formula & symmetry & system & method & remark & highest-frequency Γ mode without LO–TO splitting [cm-1] \\
\hline
K$_{2}$CdSnS$_{4}$ & I$\bar{4}$, No. 82 & under 1 GPa & PBEsol & without LO-TO splitting & 355 \\
Ir$_{2}$Cu$_{2}$Ni & R$\bar{3}$m, No. 166 & - & PET-OMat-S (machine-learned potential) & without LO-TO splitting & 267 \\
Rh$_{5}$Cu & P4/mmm, No. 123 & - & r2SCAN & without LO-TO splitting & 250 \\
MgIn2S4 & P-42m & - & PET-MAD-S 1.6 (machine-learned potential) & without LO-TO splitting & 343 \\
Rb2NaRhI4Br2 & C2/m & - & r2SCAN & without LO-TO splitting & 234 \\
ordered AgMg$_{0.5}$Zn$_{0.5}$As & P$\bar{4}$m2, No. 115 & - & GAM & without LO-TO splitting & 194 \\
PtCl₃I & C2/m & ε_biax = -2.4% in the (001) plane & r2SCAN+D3(BJ) & without LO-TO splitting & 329 \\
RbLiSe & P4/nmm & - & PET-OMAD-S (machine-learned potential) & without LO-TO splitting & 347 \\
InAlP2 & P-4m2 & at 1.5 GPa & SevenNet-0 (machine-learned potential) & without LO-TO splitting & 397 \\
D03 Fe$_{3}$Ge & - & -1.2% uniaxial strain parallel to [111] & PBEsol & without LO-TO splitting & 282 \\
Pt2NiAl3 & R3m & +1% biaxial strain in the (11-20) plane & PBEsol & without LO-TO splitting & 326 \\
BaCdH2O2F2 & Pm & - & r2SCAN & without LO-TO splitting & 3575 \\
NaSrSb & F-43m & - & PBEsol & without LO-TO splitting & 141 \\
Cu$_{3}$WAs$_{2}$ & P$\bar{4}$m2, No. 115 & at the lattice parameters of CrCu$_{3}$As$_{2}$ & PBEsol & without LO-TO splitting & 294 \\
Cu$_{2}$CdGeSe$_{2}$S$_{2}$ & P1, No. 1 & - & MACE-MPA-0 (machine-learned potential) & without LO-TO splitting & 302 \\
ZnBiAsSe & R3m & on the lattice of ZnInAsSe & r2SCAN & without LO-TO splitting & 253 \\
CsCl-type rhodium aluminide & - & - & LDA & without LO-TO splitting & 294 \\
MnFe$_{2}$Ga & Fm$\bar{3}$m, No. 225 & - & HSE06 & not the ground state; doubtful; without LO-TO splitting & 189 \\
RuCuZn & P4/nmm, No. 129 & at the lattice parameters of RuCuAl & HSE06 & without LO-TO splitting & 300 \\
CdZn$_{2}$Te$_{3}$ & Cc, No. 9 & - & bond-order (force field) & without LO-TO splitting & 239 \\
In$_{2}$Ga$_{3}$P$_{3}$O$_{3}$ & Pmm2, No. 25 & - & MACE-MPA-0 (machine-learned potential) & without LO-TO splitting & 683 \\
KHfO$_{3}$ & C2/m, No. 12 & - & PBEsol & without LO-TO splitting & 953 \\
La$_{2}$PdZnAs$_{2}$O$_{2}$ & P$\bar{4}$m2, No. 115 & - & MACE-MPA-0 (machine-learned potential) & without LO-TO splitting & 398 \\
Cs$_{2}$TlGaCl$_{6}$ & Fm$\bar{3}$m, No. 225 & - & PBEsol & without LO-TO splitting & 282 \\